First-principles data

When a substitutional Cu dopant in diamond-cubic germanium [Fd3̄m] (at the measured lattice, charge -1, spin 1, about C3v symmetry, nucleus: Ge with 1 Cu at 2.35 Å and 3 Ge at 2.44 to 2.46 Å, 2.35 Å from the atom with the most spin, mean of 3 alike) is calculated with DFT-HSE06 (remark: the ground state is unsure; probably depends on the cell's size; sensitive to the k-mesh; the isotropic part lacks core polarization), the ⁷³Ge hyperfine principal value A_1 (ordered by increasing magnitude) is -28.3 MHz, the ⁷³Ge principal hyperfine coupling constant of intermediate magnitude is -28.4 MHz and the principal ⁷³Ge HFCC of greatest magnitude is -43.4 MHz.
We ran DFT-HSE06 on a Mg-on-Ge substitution in alpha-quartz germania (charge +1, spin 3/2, about C2 symmetry, nucleus: Ge with 4 O at 1.72 to 1.82 Å, 1.82 Å from the atom with the most spin, mean of 2 alike) (remark: a lower, rearranged state exists; the ground state is unsure; the isotropic part lacks core polarization) and found that its ⁷³Ge hyperfine principal value A_1 (ordered by increasing magnitude) is 4.70 MHz, its ⁷³Ge principal hyperfine coupling constant of intermediate magnitude is 4.93 MHz and its principal ⁷³Ge HFCC of greatest magnitude is 5.21 MHz.
When Ge on La's site next to Y on La's site in hexagonal La2O3 [P-3m1] (charge 0, spin 1/2, about Cs symmetry, nucleus: Ge with 4 O at 1.88 to 1.93 Å, part of the defect and with the most spin) is calculated with DFT-HSE06 (remark: this charge is never the stable one; the isotropic part lacks core polarization), the ⁷³Ge hyperfine principal value A_1 (ordered by increasing magnitude) is -693 MHz, the ⁷³Ge principal hyperfine coupling constant of intermediate magnitude is -693 MHz and the principal ⁷³Ge HFCC of greatest magnitude is -731 MHz.